DFT results

Q: What does PBE0-D3(BJ) on r2SCAN+rVV10 geometries give for the reaction Si-O + NH3 → Si-NH2 + H-O of one molecule with one Si-O bond in SiOCN (amorphous, 11 at% H, model formula Si₄₀O₄₀N₁₈C₁₀H₁₄) (at one 1.65 Å bond selected for low transition-state and product energies, attacked Si coordinated by 2 O and 2 N, leaving O by 2 Si, Si–O–Si angle 134°) (remark: not checked against measurements; the glass is a bond-switching model)?
A: The insertion energy of the intact molecule from the gas phase to a site beside the bond in the empty glass is -0.64 eV.

Task: estimate the r2SCAN on r2SCAN+rVV10 geometries result for the reaction Ge-S + H2O → Ge-OH + H-S of one molecule with one Ge-S bond in non-crystalline GeS₂ (one site selected for a low-lying transition state and product, d(Ge–S) = 2.14 Å, ∠Ge–S–Ge = 100°, attacked Ge with 3 S neighbors, leaving S with 2 Ge) (remark: not checked against measurements; a learned potential made the glass).
Answer: insertion energy of the intact molecule from the gas phase to a site beside the bond in the empty glass -1.26 eV

Task: estimate the PBE0-D3(BJ) on r2SCAN+rVV10 geometries result for the reaction Si-CH3 + H2O → Si-OH + CH4 of one molecule with one Si-CH3 bond in organosilicate glass (SiCOH) with one methyl group to each Si (modelled as Si22C22O33H66) (at one 1.85 Å bond picked for a low transition state, with the attacked Si bonded to 2 O and 2 C, and the leaving C to 3 H and 1 Si at angles of 111°, 111° and 113° to the bond) (remark: not checked against measurements; the glass is a bond-switching model).
Answer: insertion energy of the intact molecule from the gas phase to a site beside the bond in the empty glass -0.41 eV

Q: What does r2SCAN+rVV10 give for the reaction Si-C + H2S → Si-SH + H-C of one molecule with one Si-C bond in hydrogenated amorphous SiCN with 39 atomic percent hydrogen (simulated as Si₃₆N₂₂C₂₈H₅₄) (one representative bond, r = 1.85 Å, attacked atom Si (neighbors H ×1, N ×1, C ×2), leaving atom C (neighbors H ×1, Si ×3, angles to the bond 106°/110°/116°)) (remark: not checked against measurements; the glass is a bond-switching model)?
A: The insertion energy of the intact molecule from the gas phase to a site beside the bond in the empty glass is -0.22 eV.

Task: estimate the r2SCAN on r2SCAN+rVV10 geometries result for the reaction Si-O + HF → Si-F + H-O of one molecule with one Si-O bond in organosilicate glass (SiCOH) with CH2 as a quarter of its bridges (modelled as Si32C16O48H32) (at one 1.62 Å bond picked for a low transition state, with the attacked Si bonded to 3 O and 1 C, and the leaving O to 2 Si at an angle of 127° to the bond) (remark: not checked against measurements; the glass is a bond-switching model).
Answer: insertion energy of the intact molecule from the gas phase to a site beside the bond in the empty glass -0.47 eV

Q: What does PBE0-D3(BJ) on r2SCAN+rVV10 geometries give for the reaction Si-O + HCl → Si-Cl + H-O of one molecule with one Si-O bond in PSG with a 1:8 P:Si atomic ratio (modeled as Si₃₂P₄O₇₄) (single typical site: bond length 1.62 Å, Si under attack with 4 O neighbors, departing O with 2 Si neighbors and a bond angle of 141°) (remark: not checked against measurements; the glass is a bond-switching model)?
A: The insertion energy of the intact molecule from the gas phase to a site beside the bond in the empty glass is 0.14 eV.

Q: What does r2SCAN+rVV10 give for the reaction Si-O + H2O → Si-OH + H-O of one molecule with one Si-O bond in amorphous porous organosilicate (SiCOH) with a 2:3 molar ratio of methyl groups to silicon (Si₂₇C₁₈O₄₅H₅₄ structural model) (one scissile bond of 1.61 Å selected for a low-lying transition state, with 4 O around the target Si and 2 Si around the leaving O, whose other bond is at 148° to it) (remark: not checked against measurements; the glass is a bond-switching model)?
A: The insertion energy of the intact molecule from the gas phase to a site beside the bond in the empty glass is -0.39 eV.

Task: estimate the PBE0-D3(BJ) on r2SCAN+rVV10 geometries result for the reaction Si-N + H2O → Si-OH + H-N of one molecule with one Si-N bond in amorphous hydrogenated silicon-rich nitride (SiN:H) with 13 atomic percent hydrogen (simulation cell Si₅₂N₅₆H₁₆) (attack at the Si of one SiN4 unit, 1.71 Å bond taken as typical, leaving N shared by 3 Si at 105° and 117° to this bond) (remark: not checked against measurements; the glass is a bond-switching model).
Answer: insertion energy of the intact molecule from the gas phase to a site beside the bond in the empty glass -0.48 eV

Task: estimate the rev-vdW-DF2 on r2SCAN+rVV10 geometries result for the reaction Si-OH + NH3 → Si-NH2 + H2O of one molecule with one Si-OH bond in amorphous SiO2 with one OH group to six Si (modelled as Si36O75H6) (at one 1.61 Å bond picked as typical, with the attacked Si bonded to 4 O, and the leaving O to 1 H and 1 Si at an angle of 125° to the bond) (remark: not checked against measurements; the glass is a bond-switching model).
Answer: insertion energy of the intact molecule from the gas phase to a site beside the bond in the empty glass -0.15 eV

Q: What does r2SCAN on r2SCAN+rVV10 geometries give for the reaction Hf-O + H2O → Hf-OH + H-O of one molecule with one Hf-O bond in amorphous HfAl2O5 (at one 2.07 Å bond picked for a low transition state, with the attacked Hf bonded to 7 O, and the leaving O to 2 Al and 1 Hf at angles of 103° and 104° to the bond) (remark: not checked against measurements; a learned potential made the glass; other bonds change too; the search is unsure in glasses with a metal; includes a lasting rearrangement of the glass)?
A: The insertion energy of the intact molecule from the gas phase to a site beside the bond in the empty glass is -0.17 eV.

Q: What does r2SCAN on r2SCAN+rVV10 geometries give for the reaction B-N + H2O → B-OH + H-N of one molecule with one B-N bond in SiBCN (amorphous, 8 at% H, model formula Si₂₈B₂₄N₅₄C₈H₁₀) (attack at the B of one BN3 unit, 1.43 Å bond taken as typical, leaving N shared by 3 B at 111° and 123° to this bond) (remark: not checked against measurements; the glass is a bond-switching model; this glass's gap and easiest reactions may be those of defects)?
A: The insertion energy of the intact molecule from the gas phase to a site beside the bond in the empty glass is -0.49 eV.

Q: What does PBE0-D3(BJ) on r2SCAN+rVV10 geometries give for the reaction Ta-O + NH3 → Ta-NH2 + H-O of one molecule with one Ta-O bond in non-crystalline Ta₂O₅ (one scissile bond of 2.04 Å selected for a low-lying transition state, with 6 O around the target Ta and 2 Ta around the leaving O, whose other bond is at 159° to it) (remark: not checked against measurements; a learned potential made the glass; other bonds change too; the search is unsure in glasses with a metal; includes a lasting rearrangement of the glass)?
A: The insertion energy of the intact molecule from the gas phase to a site beside the bond in the empty glass is -0.84 eV.

Task: estimate the r2SCAN+rVV10 result for the reaction Hf-O + H2O → Hf-OH + H-O of one molecule with one Hf-O bond in non-crystalline HfO₂ (one site selected for a low-lying transition state and product, d(Hf–O) = 1.92 Å, ∠Hf–O–Hf = 113°, attacked Hf with 7 O neighbors, leaving O with 2 Hf) (remark: not checked against measurements; a learned potential made the glass; other bonds change too; the search is unsure in glasses with a metal).
Answer: insertion energy of the intact molecule from the gas phase to a site beside the bond in the empty glass -1.33 eV

Q: What does rev-vdW-DF2 on r2SCAN+rVV10 geometries give for the reaction Si-CH3 + NH3 → Si-NH2 + CH4 of one molecule with one Si-CH3 bond in amorphous Si₄₀C₄₄H₆₀ (SiC:H, [H] = 42 at.%) (a single bond of length 1.85 Å selected for low TS energy, target Si bound to 4 C, departing C bound to 3 H plus 1 Si at 105°, 111° and 116° from the bond) (remark: not checked against measurements; the glass is a bond-switching model)?
A: The insertion energy of the intact molecule from the gas phase to a site beside the bond in the empty glass is -0.11 eV.

Task: estimate the r2SCAN on r2SCAN+rVV10 geometries result for the reaction Si-O + NH3 → Si-NH2 + H-O of one molecule with one Si-O bond in SiO₂ (amorphous, ordinary density, from bond switching) (single typical site: bond length 1.62 Å, Si under attack with 4 O neighbors, departing O with 2 Si neighbors and a bond angle of 157°) (remark: not checked against measurements; the glass is a bond-switching model).
Answer: insertion energy of the intact molecule from the gas phase to a site beside the bond in the empty glass -0.01 eV

Task: estimate the r2SCAN on r2SCAN+rVV10 geometries result for the reaction Zr-O + H2 → Zr-H + H-O of one molecule with one Zr-O bond in non-crystalline ZrO₂ (attack at the Zr of one ZrO7 unit, 2.12 Å bond taken as typical, leaving O shared by 3 Zr at 107° and 108° to this bond) (remark: not checked against measurements; a learned potential made the glass; the search is unsure in glasses with a metal).
Answer: insertion energy of the intact molecule from the gas phase to a site beside the bond in the empty glass 1.36 eV